Q: What does TASK give for interstitial Fe near the interface of Si4O5N2 on Si(001) (0.2 Å into the Si from interface 2, bonded to 1 N + 4 Si at charge +2, bonded to 1 N + 5 Si at charge -1) (remark: one site in one model; one charge is only metastable; includes a wider rearrangement of the stack; not converged with the cell's size)?
A: The E_t − E_v (+2/+1), Si is -1.19 eV and the E_t − E_v (0/-1), Si is 1.26 eV.

Task: estimate the TASK result for substitutional B on the Si site with added H near the Si3N4/Si(001) interface (located in Si, interface 1 at a distance of 0.7 Å) (remark: one site in one model; a metastable level in HSE06; includes a wider rearrangement of the stack; the same calculation in HSE06 missed its lab check).
Answer: E_t − E_v (-1/-2), Si 0.98 eV

Task: estimate the TASK result for a regular Si-Si bond with added OH near the interface of nitrided SiO2 on Si(001) (located in Si, interface 1 at a distance of 1.2 Å) (remark: one site in one model; a metastable level in HSE06; a lower structure may be missing; its rebonding leaves an atom further out short of a bond; the defect moves or rebonds away from this site; the same calculation in HSE06 missed its lab check).
Answer: E_t − E_v (0/-1), Si 0.69 eV

Q: What does HISS give for a single Si vacancy in the near-interface region of Si2N2O on (001)-oriented Si (site bonded to 2 N + 2 Si, 0.9 Å into Si from interface 1) (remark: one site in one model; one charge is only metastable; a nearby site is lower; a lower state of another sort isn't counted; includes a wider rearrangement of the stack; the carrier is trapped on other atoms nearby; its rebonding leaves an atom further out short of a bond; the same calculation in HSE06 missed its lab check)?
A: The E_t − E_v (-1/-2), Si is 1.61 eV.

Q: What does r²SCAN give for interstitial O near the interface of HfO2/SiO2 on Si(110) (2.3 Å into the amorphous HfO2 from interface 3, the second interface of SiO2 with HfO2, bonded to 3 Hf + 1 O at charge 0, bonded to 2 Hf at charge -2) (remark: one site in one model; one charge is only metastable; not converged with the cell's size; the same calculation in HSE06 missed its lab check)?
A: The E_t − E_v (0/-2), Si is -0.92 eV.

Task: estimate the r²SCAN result for a single Si vacancy in the near-interface region of HfO2 on (001)-oriented Si (1.7 Å into the silicon beneath its HfO2-covered top (001) surface (interface 1), position bonded to 4 Si) (remark: one site in one model; one charge is only metastable; the defect moves or rebonds away from this site; includes a wider rearrangement of the stack; the carrier is trapped on other atoms nearby; the same calculation in HSE06 missed its lab check).
Answer: E_t − E_v (-1/-2), Si 1.12 eV